Calculated properties

Au2In [P63/mmc] was studied in DFT-r2SCAN, where its volume equals 19.1 Å³/atom.

1T-HfSe2 [P-3m1] was studied in PBE+D3(BJ), where its volume equals 24.3 Å³/atom.